Calculations on AsK2PSi [Ima2] with DFT (r2SCAN) yield a volume per atom of 28.4 Å³/atom.

Calculations on Ag4GeSe2Te4Ti [Cm] with DFT (r2SCAN) yield a volume per atom of 29.2 Å³/atom.

Calculations on Al7As6GaP2 [Pm] with DFT-PBEsol yield a volume per atom of 22.2 Å³/atom.

With DFT (r2SCAN), we obtain for PbSnZnSe3 [I4mm] (at 2 GPa) a volume per atom of 25.1 Å³/atom.

Calculations on YRu12B6 [R-3m] with LDA+SOC yield a volume per atom of 11.9 Å³/atom.

Calculations on dinickel germanide [P-62m] with HISS+SOC yield a volume per atom of 11.5 Å³/atom.

With DFT (r2SCAN), we obtain for BaPd2Sb2 [I4/mmm] (+2.4% axial strain in the [100] direction) a volume per atom of 25.2 Å³/atom.

Calculations on Pt2Se6Zr [C2/m] with r²SCAN+D3(BJ) yield a volume per atom of 23.3 Å³/atom.

Calculations on SbGaS2Se [Cm] with DFT-PBEsol yield a volume per atom of 27.7 Å³/atom.

Calculations on ClHN2Sr4 [R-3m] with DFT (r2SCAN) yield a volume per atom of 21.5 Å³/atom.

With hybrid DFT (HSE06), we obtain for C4Nb2TiW [P3m1] a volume per atom of 12.5 Å³/atom.

Calculations on HgPb3Se2Te2 [Cmmm] ((010) plane strained biaxially by +2.4%) with vdW-DF2 yield a volume per atom of 36.3 Å³/atom.

Calculations on LiO8P3 [C2/m] with AM05 (remark: doubtful: it relaxed to a cell whose proportions differ from the given one's by over 8%) yield a volume per atom of 12.2 Å³/atom.

Calculations on Hf2N2Se [P6_3/mmc] with DFT (LDA) yield a volume per atom of 14.3 Å³/atom.

Calculations on CrO10Si4Zn [P4/ncc] with SevenNet-0 (machine-learned potential) yield a volume per atom of 12.6 Å³/atom.

With MACE-MPA-0 (machine-learned potential), we obtain for Al4Co5Ru [P4/mmm] (5 GPa) a volume per atom of 11.5 Å³/atom.